DFT results

| Compound | Symmetry | Case | Theory | Remark | Result |
|---|---|---|---|---|---|
| Mo₂C | Pbcn, orthorhombic | Oᵢ migration, along [001], where transport is fastest, 1 bar O₂ atmosphere, treated as an ideal dilute solution without compound formation | r²SCAN+rVV10 + harmonic transition-state theory on rescaled r²SCAN geometries and vibrations | not checked against measurements; the lowest interstitial has a host atom off its site, which may take a high barrier to reach; in the undisturbed crystal it would dissolve less, bind to vacancies more strongly and perhaps move faster; reaching this path from the most stable site may cost more; beyond the dilute limit, so only a formal value | log10 of the permeability in atoms/(m s) (100 °C) 13.1; log10 of the permeability in atoms/(m s) (400 °C) 14.9 |
| silicon-doped Hf₀.₇₅Zr₀.₂₅O₂ in the polar Pca2_1 phase, Si on 6.25% of cation sites | - | fully relaxed, one Hf₂₃Zr₇Si₂O₆₄ special quasirandom structure (SQS), single-domain, x_1 along the long axis and x_3 along P, with P referenced to fluorite | r2SCAN | not checked against measurements | piezoelectric constant d33,f of a clamped film (along c) -6.49 pm/V |